Ca2K2Cl5Br (space group Cmmm, #65) by RPBE (remark: doubtful) => reciprocal of the direction-averaged inverse hole effective mass 1.694 m_e
Ni4Pt2FeCo (space group Pmmm, #47) by DFT (LDA) => longest center-to-vertex distance in the Co coordination polyhedron 2.534 Å
MoW (space group Cmmm, #65) by DFT (LDA) => cell volume per atom 15 A^3/atom
FeLiSi2 (space group Cmcm, #63) by DFT-PBE => average DOS within approximately ±0.2 eV of the Fermi level 0.531 states/eV per atom
α-GeTe (space group R3m), -1.5% biaxial strain in the (0001) plane by DFT-PBE (remark: doubtful: the gap is so narrow that the bands may be inverted) => me* 0.08 m_e
vanadium(IV) selenide (VSe2) (space group P-3m1, #164) by PBE+D3(BJ) (remark: not the ground state) => average DOS within approximately ±0.2 eV of the Fermi level 0.630 states/eV per atom, ⟨vF⟩ 3.383 10⁵ m/s, electron spin polarization in an energy window around EF -0.60 %, isotropic shear modulus μ (Hill approximation) 34.68 GPa, polycrystalline Young's modulus (Hill) 81.28 GPa, elastic stiffness constant C11 131.9 GPa
LiSrLaHf3O9 (space group P3m1) by DFT-PBE => cell volume per atom 14 A^3/atom
FeNbS4 (space group P-6m2) by SCAN => average DOS within approximately ±0.2 eV of the Fermi level 0.418 states/eV per atom, electron spin polarization in an energy window around EF -37.90 %, largest single-site spin moment (m_max) 2.317 μB
MoWSe4, atomically thin sheet, isotropic in-plane strain of +0.5% by PBE+SOC => ionisation energy 5.0 eV
PtPdSi2 (space group P21/m, #11), -1% strain applied along the [010] axis by DFT-PBEsol => cell volume per atom 15 A^3/atom
InAl2Sb3 (space group I-4m2) by DFT-PBEsol => elastic stiffness constant C33 72.61 GPa, elastic stiffness constant C44 33.02 GPa, Hill-averaged Poisson ratio 0.280, empirically estimated Vickers hardness 3.901 GPa, isotropic aggregate VP 4.209 km/s, vt (polycrystal) 2.328 km/s
In5P2Sb3 (space group Imm2, #44), +1% strain applied along the [010] axis by DFT-r2SCAN => longest center-to-vertex distance in the P coordination polyhedron 2.626 Å, ⟨ε⊥⟩ -0.258 %
SnCuNiCo (space group P21/m, #11), +0.75% strain applied along the [001] axis by vdW-DF-cx => average DOS within approximately ±0.2 eV of the Fermi level 1.010 states/eV per atom, electron spin polarization in an energy window around EF -48.62 %, largest single-site spin moment (m_max) 1.147 μB
ilmenite-type NaNbO3 (space group R-3), +1% uniaxial strain along [11-20] by DFT-PBE => E_strained − E_unstrained 0.565 meV per atom, stress along the uniaxial loading direction (positive for tension) 1.385 GPa
CdCa3Rb4Cl12 (space group Im-3m, #229) by DFT (LDA) (remark: doubtful) => reciprocal of the direction-averaged inverse hole effective mass 1.468 m_e
B2NP (space group P3m1, #156), +1% strain applied along the [1-100] axis by BLYP => cell volume per atom 9 A^3/atom
yttrium orthoniobate (YNbO4) (space group P21, #4), (001) in-plane biaxial strain of -2% by DFT-PBEsol => me* 1.51 m_e
TiSSe (space group P63mc, #186), constrained to the MoSSe lattice by DFT (LDA) => average DOS within approximately ±0.2 eV of the Fermi level 0.465 states/eV per atom
MoTiCrN3 (space group P3m1, #156) by RPBE => net magnetization 0.4 Bohr magnetons per atom
AuFe3La2Si4 (space group P-4m2, #115) by DFT-PBE (remark: not the ground state) => net magnetization 0.1 Bohr magnetons per atom
Cd4MgSe5 (space group I-4m2, #119), uniaxial strain ∥ [110]: +2%, transverse dimensions constant by DFT-PBEsol => calculated lowest direct bandgap 0.742 eV
cobaltous chromate (CoCrO4) (space group Pnma, #62) by DFT-PBEsol => net magnetization 0.1 Bohr magnetons per atom
Cs2TaNbO6 (space group P4/mmm) by DFT-PBEsol => ΔHf -2.5 eV atom⁻¹
VOF3 (space group P21/c), +1.5% biaxial strain in the (010) plane by PBE+D3(BJ) => calculated bandgap energy 3.3 eV
CoIrSi2 (space group P21, #4), (001) in-plane biaxial strain of -0.5% by DFT-PBEsol => cell volume per atom 12 A^3/atom
CaFCl (space group P63/mmc, #194), -0.75% strain applied along the [1-100] axis by HSE06@PBE => calculated bandgap energy 7.2 eV
InZnY (space group Imma, #74) by CHGNet 0.3.0 (machine-learned potential) => cell volume per atom 22 A^3/atom
cubic strontium molybdenum trioxide (space group Pm-3m, #221), P = 2 GPa by DFT-PBEsol => average DOS within approximately ±0.2 eV of the Fermi level 0.344 states/eV per atom
Al2BiScO6 (space group P-3m1, #164) by DFT-PBE => ΔHf -2.5 eV atom⁻¹
PbSiGe2 (space group P-4m2, #115), -1.2% strain applied along the [100] axis by DFT-PBEsol => E_strained − E_unstrained 0.930 meV per atom, stress along the uniaxial loading direction (positive for tension) -0.944 GPa
AlGa3As4 (space group Pm, #6) by DFT-PBE => smallest first-neighbour distance of gallium 2.492 Å, longest center-to-vertex distance in the Ga coordination polyhedron 2.506 Å
Al2InP3 (space group Imm2, #44), constrained to the InAl2As3 lattice by DFT-PBE => isotropic shear modulus μ (Hill approximation) 37.78 GPa, polycrystalline Young's modulus (Hill) 87.54 GPa